Calculated properties

divanadium pentasulfide (V₂S₅) [I4/mmm, tetragonal]; GGA-PBE; volume per atom 29.3 Å^3/atom
PdSi [Pm-3m], at 1.5 GPa; PET-OMat-S (machine-learned potential); relative enthalpy ΔH vs. the Pnma polymorph 236.6 meV per atom
AlTaO4 [I-4m2]; PBE0; computed minimum direct energy gap 4.740 eV
rutile titania, +0.75% biaxial strain in the (001) plane; GFN1-xTB (tight binding); hole conductivity effective mass (directional harmonic mean) 0.876 m0; elastic strain energy 0.741 meV per atom; average in-plane stress (σxx + σyy)/2 (tensile > 0) 1.694 GPa [experiment: unstrained TiO2 (anatase, I41/amd): hole mass 0.8 m_e]